Computed values

crystal; symmetry; system; functional; remark; engineering tensile strain at the peak stress [%]
MoSi2; P6222, hexagonal; C40 structure, uniaxial tension along [0001], all other stress components relaxed; RPBE; "not checked against measurements; treated as a metal, though r2SCAN gives it a small gap; in r2SCAN an instability sets in before the peak"; 27.5
Nb; Im-3m, cubic; under [111] uniaxial tensile stress; RPBE; "not checked against measurements; in r2SCAN an instability sets in before the peak"; 35